First-principles data

Formula & System & Theory & Remark & Result \\
\hline
amorphous In-Ga-Zn-O (In:Ga:Zn = 1:4:1) & O atom (bonded to 3 Ga; 3.57 Å from the defect) at interstitial H (charge -1; as H on metal; nearest metals Ga at 1.7 Å, Zn at 1.8 Å, Ga at 2.8 Å, Ga at 3.0 Å and Ga at 3.1 Å) & DFT (r2SCAN) & such values missed their lab check; a learned potential made the glass; usually not the lowest form at this charge & quadrupole coupling C_Q of ¹⁷O 5.63 MHz; field-gradient asymmetry η 0.35 \\
amorphous In-Ga-Zn-O (In:Ga:Zn = 4:1:1) & O atom (neighbours In at 2.11 Å (which has 5 O), In at 2.21 Å (6 O), In at 2.36 Å (6 O), In at 2.45 Å (4 O); 3.62 Å from the defect) at an O vacancy holding one H (charge -1; as H on metal; the missing O was bonded to 1 In and 2 Ga; nearest metals Ga at 1.6 Å, In at 1.7 Å, Ga at 2.1 Å, In at 3.5 Å and In at 3.6 Å) & HSE06 on r²SCAN geometries & such values missed their lab check; a learned potential made the glass; it may ionize in a larger cell; metals trap two of the electrons, and in HSE06 such forms are almost never as stable as charge +1 & quadrupole coupling C_Q of ¹⁷O -1.92 MHz; field-gradient asymmetry η 0.67 \\
amorphous InGaZnO$_4$ generated with a cooling rate of 3 K/ps & O atom (bonded to 2 Ga and 1 Zn; 3.83 Å from the defect) at an O vacancy holding two H (charge 0; as two H on metals; the missing O was bonded to 2 In and 2 Zn; nearest metals In at 2.0 Å, Zn at 2.0 Å, Zn at 2.2 Å, In at 2.7 Å and Ga at 3.3 Å) & LAK on r²SCAN geometries & such values missed their lab check; a learned potential made the glass & quadrupole coupling C_Q of ¹⁷O 4.26 MHz \\
amorphous In-Ga-Zn-O (In:Ga:Zn = 1:3:6) & O atom (bonded to 1 Ga and 2 Zn at 1.77 to 1.93 Å), defect-free quenched configuration #6 & r²SCAN with semicore states & such values missed their lab check; a learned potential made the glass & quadrupole coupling C_Q of ¹⁷O 4.54 MHz \\
amorphous gallium zinc oxide with an atomic Ga:Zn ratio of 2:1 & O atom (bonded to 2 Ga and 1 Zn at 1.83 to 1.97 Å), defect-free quenched configuration #8 & LAK on r²SCAN geometries & such values missed their lab check; a learned potential made the glass & quadrupole coupling C_Q of ¹⁷O 4.95 MHz \\
amorphous indium gallium oxide with an atomic In:Ga ratio of 2:1 & O atom (bonded to 2 In and 1 Ga; 2.54 Å from the defect) at an O vacancy holding two H (charge 0; as two H on metals; the missing O was bonded to 2 In and 2 Ga; nearest metals Ga at 2.0 Å, Ga at 2.0 Å, In at 2.6 Å, In at 2.6 Å and Ga at 3.5 Å) & HSE06 on r²SCAN geometries & such values missed their lab check; a learned potential made the glass & quadrupole coupling C_Q of ¹⁷O 5.00 MHz \\
amorphous indium gallium oxide with an atomic In:Ga ratio of 1:5 & O atom (bonded to 3 Ga; 2.77 Å from the defect) at an O vacancy holding one H (charge -1; as H on metal; the missing O was bonded to 3 Ga; nearest metals Ga at 1.7 Å, Ga at 1.8 Å, Ga at 2.2 Å, In at 3.2 Å and Ga at 3.4 Å) & LAK on r²SCAN geometries & such values missed their lab check; a learned potential made the glass; metals trap two of the electrons, and in HSE06 such forms are almost never as stable as charge +1 & quadrupole coupling C_Q of ¹⁷O 6.46 MHz \\
amorphous indium gallium oxide with an atomic In:Ga ratio of 1:2 & O atom (bonded to 3 Ga; 2.79 Å from the defect) at an O vacancy holding one H (charge +1; as H on metal; the missing O was bonded to 3 Ga; nearest metals Ga at 1.7 Å, Ga at 1.9 Å, Ga at 2.2 Å, In at 3.2 Å and Ga at 3.7 Å) & LAK on r²SCAN geometries & such values missed their lab check; a learned potential made the glass; includes a lasting rearrangement of the glass & quadrupole coupling C_Q of ¹⁷O 6.31 MHz \\
amorphous gallium zinc oxide with an atomic Ga:Zn ratio of 1:2 & O atom (bonded to 1 Ga and 2 Zn at 1.79 to 1.93 Å), defect-free quenched configuration #6 & LAK on r²SCAN geometries & such values missed their lab check; a learned potential made the glass & quadrupole coupling C_Q of ¹⁷O 4.19 MHz \\
amorphous In-Ga-Zn oxide (In:Ga:Zn = 2:1:3) & O atom (bonded to 2 In, 1 Ga and 1 Zn; 3.63 Å from the defect) at interstitial H (charge +1; as a hydroxyl; nearest metals Ga at 2.4 Å, In at 2.5 Å, Zn at 2.6 Å, Zn at 2.7 Å and In at 3.2 Å) & DFT (r2SCAN) & such values missed their lab check; a learned potential made the glass; includes a lasting rearrangement of the glass & quadrupole coupling C_Q of ¹⁷O 2.39 MHz; field-gradient asymmetry η 0.17 \\
amorphous In-Ga-Zn-O (In:Ga:Zn = 3:2:1) & O atom (bonded to 1 In and 2 Ga; to 2 In and 2 Ga without the defect; 2.53 Å from the defect) at interstitial H (charge -1; as H on metal; nearest metals In at 1.8 Å, In at 1.9 Å, Ga at 2.9 Å, Ga at 3.0 Å and Ga at 3.1 Å) & HSE06 on r²SCAN geometries & such values missed their lab check; a learned potential made the glass; usually not the lowest form at this charge; includes a lasting rearrangement of the glass & quadrupole coupling C_Q of ¹⁷O 4.62 MHz \\
amorphous In-Ga oxide (In:Ga = 3:1) & O atom (of a hydroxyl; neighbours Ga at 2.11 Å (which has 6 O), In at 2.27 Å (6 O), In at 2.57 Å (6 O); H at 0.974 Å; 0.97 Å from the defect) at interstitial H (charge +1; as a hydroxyl; nearest metals Ga at 2.4 Å, In at 2.6 Å, In at 2.7 Å, In at 2.8 Å and In at 3.1 Å) & LAK on r²SCAN geometries & such values missed their lab check; a learned potential made the glass & quadrupole coupling C_Q of ¹⁷O -6.17 MHz; field-gradient asymmetry η 0.29 \\
amorphous indium zinc oxide with an atomic In:Zn ratio of 1:2 & O atom (bonded to 2 In and 2 Zn; 2.71 Å from the defect) at an O vacancy holding one H (charge -1; as H on metal; the missing O was bonded to 5 Zn; nearest metals Zn at 1.8 Å, Zn at 1.9 Å, Zn at 2.1 Å, Zn at 2.2 Å and Zn at 2.3 Å) & LAK on r²SCAN geometries & such values missed their lab check; a learned potential made the glass; it may ionize in a larger cell; metals trap two of the electrons, and in HSE06 such forms are almost never as stable as charge +1 & quadrupole coupling C_Q of ¹⁷O 3.28 MHz \\
amorphous In-Ga-Zn oxide (In:Ga:Zn = 10:1:1) & O atom (bonded to 3 In at 2.06 to 2.10 Å), defect-free, quenched sample 7 & r²SCAN with semicore states & such values missed their lab check; a learned potential made the glass & quadrupole coupling C_Q of ¹⁷O 4.62 MHz \\
amorphous Ga-Zn oxide (Ga:Zn = 1:1) & O atom (bonded to 1 Ga and 2 Zn; 2.69 Å from the defect) at an O vacancy with one H 4.0 Å away (charge -1; as H on metal; the missing O was bonded to 2 Ga and 2 Zn; the metals nearest to the vacant site are Ga at 1.3 Å, Zn at 1.8 Å, Zn at 2.1 Å, Zn at 3.2 Å and Zn at 3.4 Å) & LAK on r²SCAN geometries & such values missed their lab check; a learned potential made the glass; metals trap two of the electrons & quadrupole coupling C_Q of ¹⁷O 4.44 MHz \\
amorphous In-Ga oxide (In:Ga = 1:1) & O atom (bonded to 3 In and 1 Ga at 1.90 to 2.29 Å), defect-free, quenched sample 8 & r²SCAN with semicore states & such values missed their lab check; a learned potential made the glass & quadrupole coupling C_Q of ¹⁷O 2.31 MHz \\
amorphous indium zinc oxide with an atomic In:Zn ratio of 2:1 & O atom (bonded to 2 In and 2 Zn; 2.94 Å from the defect) at interstitial H (charge +1; as a hydroxyl; nearest metals Zn at 2.3 Å, In at 2.6 Å, In at 2.7 Å, In at 2.8 Å and In at 3.0 Å) & HSE06 on r²SCAN geometries & such values missed their lab check; a learned potential made the glass & quadrupole coupling C_Q of ¹⁷O -2.85 MHz \\
amorphous In-Ga-Zn-O (In:Ga:Zn = 2:3:1) & O atom (bonded to 2 In and 1 Ga; 3.74 Å from the defect) at an O vacancy (charge +2; the missing O was bonded to 4 In; nearest metals In at 2.0 Å, In at 2.3 Å, In at 2.3 Å, In at 2.4 Å and Ga at 3.8 Å) & HSE06 on r²SCAN geometries & such values missed their lab check; a learned potential made the glass; includes a lasting rearrangement of the glass & quadrupole coupling C_Q of ¹⁷O 6.25 MHz \\
amorphous Ga2O3 & O atom (bonded to 3 Ga at 1.85 to 1.95 Å) (the 2nd highest in coupling of 4 such), defect-free, quenched sample 7 & LAK on r²SCAN geometries & such values missed their lab check; a learned potential made the glass & quadrupole coupling C_Q of ¹⁷O 5.06 MHz \\
amorphous indium zinc oxide with an atomic In:Zn ratio of 5:1 & O atom (bonded to 3 In and 1 Zn; 3.75 Å from the defect) at an O vacancy (charge 0; the missing O was bonded to 3 In and 1 Zn; nearest metals In at 2.0 Å, In at 2.2 Å, In at 2.5 Å, Zn at 3.3 Å and In at 3.5 Å) & LAK on r²SCAN geometries & such values missed their lab check; a learned potential made the glass; it may ionize in a larger cell & quadrupole coupling C_Q of ¹⁷O 2.33 MHz \\
amorphous In-Ga-Zn oxide (In:Ga:Zn = 1:1:2) & O atom (bonded to 2 In and 1 Zn; 3.43 Å from the defect) at an O vacancy holding two H (charge +2; as one H on metal and a hydroxyl; the missing O was bonded to 2 In and 2 Zn; nearest metals Zn at 1.9 Å, In at 2.2 Å, In at 2.5 Å, Zn at 2.6 Å and Ga at 3.3 Å) & DFT (r2SCAN) & such values missed their lab check; a learned potential made the glass & quadrupole coupling C_Q of ¹⁷O 4.10 MHz; field-gradient asymmetry η 0.27 \\
amorphous gallium zinc oxide with an atomic Ga:Zn ratio of 1:5 & O atom (bonded to 4 Zn; 3.09 Å from the defect) at an O vacancy (charge 0; the missing O was bonded to 4 Zn; nearest metals Zn at 1.6 Å, Zn at 1.7 Å, Zn at 1.7 Å, Zn at 2.0 Å and Zn at 3.1 Å) & DFT (r2SCAN) & such values missed their lab check; a learned potential made the glass & quadrupole coupling C_Q of ¹⁷O 1.67 MHz; field-gradient asymmetry η 0.81 \\
amorphous In-Ga-Zn-O (In:Ga:Zn = 3:1:1) & O atom (bonded to 2 In and 2 Ga; to 2 In and 1 Ga without the defect; 3.46 Å from the defect) at interstitial H (charge -1; as a hydroxyl; nearest metals Ga at 2.5 Å, In at 2.7 Å, Ga at 2.7 Å, In at 2.9 Å and Ga at 3.1 Å) & HSE06 on r²SCAN geometries & such values missed their lab check; a learned potential made the glass; it may ionize in a larger cell; metals trap two of the electrons, and in HSE06 such forms are almost never as stable as charge +1; includes a lasting rearrangement of the glass & quadrupole coupling C_Q of ¹⁷O 3.89 MHz \\
amorphous In-Ga-Zn-O (In:Ga:Zn = 5:1:3) & O atom (bonded to 2 In and 2 Zn; 2.46 Å from the defect) at an O vacancy (charge +2; the missing O was bonded to 1 In and 3 Zn; nearest metals Zn at 2.2 Å, In at 2.2 Å, Zn at 2.3 Å, Zn at 2.3 Å and In at 2.8 Å) & HSE06 on r²SCAN geometries & such values missed their lab check; a learned potential made the glass & quadrupole coupling C_Q of ¹⁷O 1.92 MHz \\
amorphous gallium zinc oxide with an atomic Ga:Zn ratio of 5:1 & O atom (bonded to 2 Ga and 1 Zn; 3.68 Å from the defect) at interstitial H (charge +1; as a hydroxyl; nearest metals Ga at 2.3 Å, Zn at 2.4 Å, Zn at 2.8 Å, Ga at 3.0 Å and Ga at 3.3 Å) & LAK on r²SCAN geometries & such values missed their lab check; a learned potential made the glass & quadrupole coupling C_Q of ¹⁷O 4.27 MHz \\
amorphous In-Ga-Zn oxide (In:Ga:Zn = 1:1:4) & O atom (bonded to 1 In, 1 Ga and 1 Zn at 1.83 to 2.09 Å), defect-free, quenched sample 6 & r²SCAN with semicore states & such values missed their lab check; a learned potential made the glass & quadrupole coupling C_Q of ¹⁷O 5.44 MHz \\
glassy In$_2$O$_3$ & O atom (bonded to 4 In; to 3 In without the defect; 3.76 Å from the defect) at interstitial H (charge -1; as a hydroxyl; nearest metals In at 2.5 Å, In at 2.6 Å, In at 2.7 Å, In at 2.8 Å and In at 2.9 Å) & DFT (r2SCAN) & such values missed their lab check; a learned potential made the glass; it may ionize in a larger cell; metals trap two of the electrons, and in HSE06 such forms are almost never as stable as charge +1; includes a lasting rearrangement of the glass & quadrupole coupling C_Q of ¹⁷O 3.02 MHz; field-gradient asymmetry η 0.42 \\
amorphous In-Ga-Zn-O (In:Ga:Zn = 2:1:2) & O atom (bonded to 4 In at 2.10 to 2.29 Å), defect-free quenched configuration #5 & LAK on r²SCAN geometries & such values missed their lab check; a learned potential made the glass & quadrupole coupling C_Q of ¹⁷O -2.58 MHz \\
amorphous indium zinc oxide with an atomic In:Zn ratio of 1:3 & O atom (bonded to 3 In and 1 Zn; 3.61 Å from the defect) at an O vacancy holding two H (charge 0; as two H on metals; the missing O was bonded to 1 In and 3 Zn; nearest metals In at 2.0 Å, Zn at 2.1 Å, Zn at 2.1 Å, Zn at 2.3 Å and In at 3.3 Å) & DFT (r2SCAN) & such values missed their lab check; a learned potential made the glass & quadrupole coupling C_Q of ¹⁷O -2.00 MHz; field-gradient asymmetry η 0.71 \\
amorphous In-Ga-Zn oxide (In:Ga:Zn = 3:1:2) & O atom (bonded to 2 In and 1 Zn; to 3 In and 1 Zn without the defect; 3.29 Å from the defect) at an O vacancy (charge 0; the missing O was bonded to 4 In; nearest metals In at 2.0 Å, In at 2.1 Å, In at 2.2 Å, In at 2.6 Å and Ga at 3.5 Å) & LAK on r²SCAN geometries & such values missed their lab check; a learned potential made the glass; includes a lasting rearrangement of the glass; the sign means little, as η is near 1 & quadrupole coupling C_Q of ¹⁷O 1.18 MHz \\
amorphous In-Ga-Zn oxide (In:Ga:Zn = 1:3:2) & O atom (bonded to 1 In, 1 Ga and 1 Zn; 3.59 Å from the defect) at interstitial H (charge +1; as a hydroxyl; nearest metals Zn at 2.3 Å, Ga at 2.3 Å, Zn at 2.8 Å, Ga at 2.9 Å and Ga at 3.0 Å) & HSE06 on r²SCAN geometries & such values missed their lab check; a learned potential made the glass; includes a lasting rearrangement of the glass & quadrupole coupling C_Q of ¹⁷O 6.76 MHz \\